At the PBEsol on HSE06 geometries level, Zn_In-Ti_In in bixbyite In2O3 (charge +1, spin 1/2, on the In site with 6 O at a mean 2.19 Å and the In site with 6 O at a mean 2.19 Å, about C1 symmetry, nucleus: In with 6 O at 2.15 to 2.26 Å, 2.26 Å from the atom with the most spin) (remark: a lower, rearranged state exists; the isotropic part lacks core polarization) shows an isotropic part of the ¹¹⁵In hyperfine interaction of -62.3 MHz and an axial component of the ¹¹⁵In hyperfine tensor, (A∥ − a_iso)/2 of -1.54 MHz.